crystal, symmetry, expt., functional, remark, result
NaBi3O4Cl2, "Amm2, orthorhombic", -, r2SCAN+rVV10, without LO-TO splitting, maximum zone-center phonon frequency (no LO-TO splitting) 583 1/cm
NbSeCl, "R3m, rhombohedral", -, r2SCAN+D4, -, atomic volume 22.4 Å³/atom
VMoP2, "P-6m2, hexagonal", -, DFT-PBEsol, -, enthalpy of formation -0.85 eV/atom
Au3Tl3As2, "R-3m, rhombohedral", -, r2SCAN+rVV10, -, ρ_calc 11.18 g/cm³; formation energy with respect to competing phases 45 meV/atom; cohesive energy 3.10 eV/atom; density of states at the Fermi energy 0.06 per eV per atom
SrGa2O4, "R-3m, rhombohedral", -, DFT-HSE06, -, theoretical lowest direct bandgap 3.65 eV; ρ_calc 5.15 g/cm³; formation energy with respect to competing phases 205 meV/atom
LiMg2IO6, "R3, rhombohedral", -, DFT-r2SCAN, -, net magnetization 0.00 μB/atom
LaTiO3F, Pnma, -, DFT-r2SCAN, -, theoretical electronic band gap 4.13 eV
Ta4NiH5, "Imm2, orthorhombic", -, DFT-r2SCAN, -, ρ_calc 13.62 g/cm³; formation energy with respect to competing phases 112 meV/atom; cohesive energy 4.91 eV/atom; density of states at the Fermi energy 0.30 per eV per atom
LaHg3, P63/mmc, "density = 12.3 g/cm³ (Ni3Sn type, hexagonal, X-ray density, calculated from measured cell)", DFT-r2SCAN, -, ρ_calc 11.84 g/cm³; formation energy with respect to competing phases -23 meV/atom; cohesive energy 1.84 eV/atom; density of states at the Fermi energy 0.65 per eV per atom
NaWO3F, "P21, monoclinic", -, r2SCAN+rVV10, -, enthalpy of formation -2.56 eV/atom
La3Sn, "Pm-3n, cubic", -, r2SCAN+rVV10, -, enthalpy of formation -0.48 eV/atom
Ti2CP, "P63/mmc, hexagonal", -, "PBEsol, quasi-harmonic to first order", -, average linear thermal expansion coefficient at room temperature (PBEsol) 6.8 ×10⁻⁶ K⁻¹; linear thermal expansivity α averaged from 300 K to 1000 K using the PBEsol functional 8.2 ×10⁻⁶ K⁻¹; GGA-PBEsol mean Grüneisen coefficient at room temperature 1.45
MgGaO(BO3), "Pnma, orthorhombic", -, DFT-r2SCAN, -, atomic volume 9.4 Å³/atom
Cr3Ti2CN4, "R-3m, rhombohedral", -, "PET-OMat, Reuss's bound at 300 K (on a structure that the potential relaxed and DFT didn't)", -, MLFF Reuss bound on the bulk modulus at room temperature 197 GPa
Li3AlCl6, "R3, rhombohedral", -, r2SCAN+rVV10, -, theoretical electronic band gap 5.96 eV
SrCaNH, "R3m, rhombohedral", -, DFT-r2SCAN, -, ρ_calc 3.32 g/cm³; formation energy with respect to competing phases 19 meV/atom; cohesive energy 3.59 eV/atom